First-principles data

crystal & space group & theory & result \\
\hline
YAu2Zn4 & Cmmm & r2SCAN meta-GGA & reflectance at a wavelength of 450 nm 61 %; reflectance at a wavelength of 550 nm 65 %; reflectance at a wavelength of 633 nm 60 %; reflectance at a wavelength of 650 nm 62 % \\
LaPmBr$_{5}$ & P2$_{1}$/m & r2SCAN+rVV10 & atomic volume 31 A^3/atom \\